DFT results

formula & symmetry & theory & result \\
\hline
GeTe$_2$ & P2$_1$/c & r2SCAN+rVV10 & average volume per atom 35.9 A^3/atom \\
Ga$_{16}$Mg$_7$Se$_{16}$SnTe$_{16}$ & C2 & HSEsol & calculated band gap in the presence of spin-orbit coupling 1.88 eV; density 4.92 g/cc; decomposition energy (negative if stable) 45 meV atom⁻¹ \\
GeHfPd (001) & P2$_1$/m & r2SCAN & vacuum work function 4.37 eV \\
Rb$_2$SSe$_2$ & Cmc2$_1$ & HSE06 & calculated direct gap E$_g$^dir 2.06 eV; calculated band gap in the presence of spin-orbit coupling 1.86 eV \\